Calculated properties

transition-state theory on r²SCAN+rVV10 run on single Pd adatom at a type-A step edge (square microfacet) of Re(0001) (remark: this method missed its lab check on barriers; the prefactor is assumed, and may be tenfold off) finished: exchange rate per path for step descent at 25 °C = 0.046 s⁻¹, exchange rate per path for step descent at 100 °C = 27 s⁻¹, exchange rate per path for step descent at 250 °C = 37000 s⁻¹, exchange rate per path for step descent at 400 °C = 2.1e+06 s⁻¹